| crystal | symmetry | system | functional | remark | result |
|---|---|---|---|---|---|
| monoclinic Na<sub>3</sub>NdSc<sub>2</sub>Te<sub>6</sub> | C2/m | magnesium at the neodymium position, in the growth that favours it most | r²SCAN+rVV10 with HSE06 band edges | - | formation energy with Fermi level at valence band top (charge +1) 0.87 eV; formation energy with Fermi level at valence band top (charge 0) 0.57 eV; formation energy with Fermi level at valence band top (charge -1) 0.59 eV |
| orthorhombic CaO<sub>11</sub>P<sub>4</sub> | Cmce | yttrium at the calcium position, in the growth that favours it most | r²SCAN with HSE06 band edges | further charges may be stable | formation energy with Fermi level at valence band top (charge +1) -3.27 eV |
| trigonal MoS<sub>4</sub>W | P-3m1 | iron at the tungsten position, in the growth that favours it most | r²SCAN+rVV10 with HSE06 band edges | further charges may be stable | formation energy with Fermi level at valence band top (charge +1) 2.00 eV; formation energy with Fermi level at valence band top (charge 0) 2.32 eV; formation energy with Fermi level at valence band top (charge -1) 2.88 eV; formation energy with Fermi level at valence band top (charge -2) 4.39 eV |
| chalcopyrite CuAlSe2 | I-42d | Cr on Cu's site, in the growth that favours it most | r²SCAN with HSE06 band edges | - | formation energy with Fermi level at valence band top (charge +2) 0.81 eV; formation energy with Fermi level at valence band top (charge +1) 0.26 eV; formation energy with Fermi level at valence band top (charge 0) 1.15 eV; formation energy with Fermi level at valence band top (charge -1) 3.85 eV |
| langasite-type Ga<sub>5</sub>La<sub>3</sub>O<sub>14</sub>Sn | - | chromium at the tin position, in the growth that favours it most | r²SCAN with HSE06 band edges | By its imaginary polar vibration the perfect crystal would distort at 0 K, and these numbers are for the undistorted form | formation energy with Fermi level at valence band top (charge +2) -2.80 eV; formation energy with Fermi level at valence band top (charge +1) -1.47 eV; formation energy with Fermi level at valence band top (charge 0) 0.30 eV; formation energy with Fermi level at valence band top (charge -1) 2.95 eV |
| kesterite BeCu<sub>2</sub>Se<sub>4</sub>Sn | - | fluorine at the selenium position, in the growth that favours it most | r²SCAN with HSE06 band edges | - | formation energy with Fermi level at valence band top (charge -1) 2.38 eV |
| Ba2Sr3As4 | P21/c | Ba vacancy, in the growth that favours it most | r²SCAN+rVV10 with HSE06 band edges | further charges may be stable | formation energy with Fermi level at valence band top (charge -2) 2.95 eV |
| trigonal Bi<sub>2</sub>Mg<sub>2</sub>Sr | P-3m1 | dysprosium at the strontium position, in the growth that favours it most | r²SCAN+rVV10 with HSE06 band edges | - | formation energy with Fermi level at valence band top (charge +1) -0.38 eV; formation energy with Fermi level at valence band top (charge 0) 0.74 eV |
| B-O<sub>5</sub>Ta<sub>2</sub> | - | molybdenum interstitial, in the growth that favours it most | r²SCAN with HSE06 band edges | - | formation energy with Fermi level at valence band top (charge +6) -15.04 eV; formation energy with Fermi level at valence band top (charge +5) -13.04 eV; formation energy with Fermi level at valence band top (charge +3) -8.08 eV; formation energy with Fermi level at valence band top (charge +2) -4.78 eV; formation energy with Fermi level at valence band top (charge +1) -1.44 eV; formation energy with Fermi level at valence band top (charge 0) 2.19 eV |
| α-Ge<sub>3</sub>N<sub>4</sub> | - | phosphorus at the nitrogen position, site 6c at 0.0 0.68 0.04, in equilibrium with the phases into which the crystal would decompose | r²SCAN with HSE06 band edges | further charges may be stable | formation energy with Fermi level at valence band top (charge +2) 1.56 eV; formation energy with Fermi level at valence band top (charge +1) 2.28 eV; formation energy with Fermi level at valence band top (charge 0) 2.91 eV; formation energy with Fermi level at valence band top (charge -2) 11.39 eV |
| tungstenite (S<sub>2</sub>W) | P6<sub>3</sub>/mmc | arsenic interstitial, in the growth that favours it most | r²SCAN+rVV10 with HSE06 band edges | - | formation energy with Fermi level at valence band top (charge +3) 4.20 eV; formation energy with Fermi level at valence band top (charge +2) 4.03 eV; formation energy with Fermi level at valence band top (charge +1) 4.35 eV; formation energy with Fermi level at valence band top (charge 0) 5.28 eV; formation energy with Fermi level at valence band top (charge -1) 5.53 eV; formation energy with Fermi level at valence band top (charge -2) 7.89 eV |
| monoclinic GaPSiSr<sub>2</sub> | P2<sub>1</sub>/m | boron at the silicon position, in the growth that favours it most | r²SCAN+rVV10 with HSE06 band edges | - | formation energy with Fermi level at valence band top (charge +1) 2.65 eV; formation energy with Fermi level at valence band top (charge 0) 2.49 eV; formation energy with Fermi level at valence band top (charge -1) 2.82 eV |
| cubic MgSe<sub>8</sub>Zn<sub>7</sub> | F-43m | lanthanum at the magnesium position, in the growth that favours it most | r²SCAN with HSE06 band edges | - | formation energy with Fermi level at valence band top (charge +1) 0.40 eV; formation energy with Fermi level at valence band top (charge 0) 2.86 eV; formation energy with Fermi level at valence band top (charge -1) 5.96 eV |
| monoclinic O<sub>3</sub>Y<sub>2</sub> | - | magnesium at the yttrium position, site 4i at 0.47 0 0.19, in the growth that favours it most | r²SCAN with HSE06 band edges | - | formation energy with Fermi level at valence band top (charge +1) 1.78 eV; formation energy with Fermi level at valence band top (charge 0) 1.83 eV; formation energy with Fermi level at valence band top (charge -1) 2.85 eV |
| monoclinic Cl<sub>2</sub>Hg<sub>2</sub>O<sub>2</sub>Sr | P2<sub>1</sub>/c | mercury monovacancy, site 4e at 0.4 0.67 0.37, in equilibrium with the phases into which the crystal would decompose | r²SCAN with HSE06 band edges | - | formation energy with Fermi level at valence band top (charge +2) 1.18 eV; formation energy with Fermi level at valence band top (charge +1) 2.01 eV; formation energy with Fermi level at valence band top (charge -1) 4.18 eV; formation energy with Fermi level at valence band top (charge -2) 6.08 eV |
| monoclinic N<sub>3</sub>WY | P2<sub>1</sub>/m | oxygen at the nitrogen position, site 2e at 0.07 0.25 0.65, in equilibrium with the phases into which the crystal would decompose | r²SCAN with HSE06 band edges | further charges may be stable | formation energy with Fermi level at valence band top (charge +1) -1.24 eV; formation energy with Fermi level at valence band top (charge 0) 0.93 eV; formation energy with Fermi level at valence band top (charge -1) 4.04 eV |